First-principles data

LAK on r²SCAN geometries gives a Ga atom (bonded to 4 O; 3.46 Å from the defect) at an O vacancy (charge +2; the missing O was bonded to 1 Ga and 2 Zn; nearest metals Zn at 2.2 Å, Ga at 2.5 Å, Zn at 2.8 Å, Ga at 3.1 Å and Ga at 3.5 Å) in amorphous InGaZnO4 (a-InGaZnO4) (remark: such values missed their lab check; a learned potential made the glass) a quadrupole coupling C_Q of ⁷¹Ga of 24.8 MHz.